Co1 Mg1 O2 (Pmn2₁) by DFT-PBE → calculated band gap 0.23 eV